Within r2SCAN, interstitial S (S_i) in cuprite Cu2O (at the global minimum of its migration energy profile) (remark: a rival form or path lies close; the supercell may bias an open shell's anisotropy; depends on the cell's size; not checked against measurements) is found to have a minimum principal component of the elastic dipole tensor for q = 0 (positive = expansive) of 13.4 eV, a second-largest principal component of the elastic dipole tensor for charge state 0 (positive if the defect expands the lattice) of 15.0 eV and a maximum eigenvalue of the elastic dipole tensor Pij for q = 0 (positive = expansive) of 16.2 eV.

Within r2SCAN-D4//ωB97X-D3(BJ), NbI5 + HN(CH3)2 → Nb(N(CH3)2)I4 + HI (protonolysis, gas phase) (remark: the same calculation in ωB97M-V missed its lab check on activation energies; one step's saddle wasn't found in DFT) is found to have an enthalpy change at 298 K from the separated reactants to the singlet activated complex of step 2 of 2 of -0.7 kJ mol⁻¹.